DFT results

amorphous In-Ga oxide (In:Ga = 3:1), In atom (bonded to 6 O; 2.61 Å from the defect) at interstitial H (charge +1; as a hydroxyl; nearest metals Ga at 2.4 Å, In at 2.6 Å, In at 2.7 Å, In at 2.9 Å and In at 3.1 Å) / r2SCAN meta-GGA (remark: such values missed their lab check, which had only other elements; a learned potential made the glass) / ¹¹⁵In C_Q 71 MHz / electric-field-gradient (EFG) asymmetry η 0.61
amorphous ternary oxide containing indium and gallium in a mole ratio of 1 to 1, In atom (neighbours O at 1.99, 2.05 and 2.19 Å; H at 1.76 Å; nearest metal In at 3.21 Å; 1.76 Å from the defect) at an O vacancy holding one H (charge +1; as H on metal; the missing O was bonded to 3 In and 1 Ga; nearest metals In at 2.5 Å, In at 2.5 Å, In at 2.7 Å, Ga at 2.7 Å and In at 3.0 Å) / HSE06 on r2SCAN geometries (remark: such values missed their lab check, which had only other elements; a learned potential made the glass; includes a lasting rearrangement of the glass) / ¹¹⁵In C_Q 401 MHz / electric-field-gradient (EFG) asymmetry η 0.43